Computed values

rhombohedral Hf4N3 [R3m, no. 160] by DFT (r2SCAN) → elongation of the equilibrium shape 1.11, flatness of the equilibrium shape 1, share of the equilibrium shape on its main form of face 52.6 %, mean surface energy of the equilibrium shape 2.00 J/m², formation energy of a 5 nm particle -1.428 eV per atom, sphericity of the equilibrium shape 0.92
LaPt3Al2 [P6/mmm], neutral Pt vacancy by r2SCAN with the RPA's correction → energy of a vacancy of Pt with the RPA's correction 2.67 eV
monoclinic InSb2S4I [C2/m, no. 12], temperature: 300, carriers: holes, doping: 19 by DFT (r2SCAN) → ratio of the best axis's peak power factor with holes at 300 K by AMSET to the worst axis's at that doping 2.7, peak figure of merit with holes at 300 K for an assumed lattice 0.29, holes' deformation potential 2.5 eV, electronic permittivity, as AMSET was given it 8.9
rhombohedral La3YO6 [R-3, no. 148], interstitial beryllium atom by the study of a defect (r2SCAN, against HSE06's band edges, with one trapped carrier's self-interaction removed) → defect's formation energy in mid-gap, under the growth that favours it -1.18 eV, interstitial's formation energy in mid-gap, from its element -1.32 eV
chalcopyrite LiInS2 [I-42d] by DFT (r2SCAN) → bulk modulus 41 GPa
monoclinic LaSc3Se6 [P2_1/m, no. 11] by DFT (r2SCAN) → formation energy -2.0 eV/atom
calcium-ferrite-type CaGa2O4 [Pnma], (011) surface by DFT (r2SCAN) → surface energy 1.5 J/m2
hexagonal Sc10Ge3Sb3 [P-62m, no. 189] by r2SCAN+rVV10 → density 5.04 g/cm³, energy above competing phases 28 meV/atom, cohesive energy 4.86 eV/atom, states at Fermi level 0.70 per eV per atom
MnFeSi2 [P21], (100) surface by RPBE → adsorption energy of N by RPBE 0.12 eV
monoclinic BaPb2O2Te [P2_1/m, no. 11] by r2SCAN+rVV10 → shear modulus 16 GPa, Young's modulus 41 GPa
orthorhombic Eu2Si [Pnma, no. 62] by HSEsol (remark: the magnetic order is undecided) → magnetic moment 0.0 μB/atom
orthorhombic Fe2Co3Si [Cmmm, no. 65] by DFT (r2SCAN) → mean energy of a set of vacancies 1.44 eV